DFT results

| Compound | Symmetry | Method | Result |
|---|---|---|---|
| SiOSe | Cmc21, orthorhombic | r²SCAN, of the electrons alone | birefringence 0.514; RI 1.972 |
| PbBiHg2F7 | P1, triclinic | hybrid DFT (HSE06) | net spin moment 0.00 μB per atom |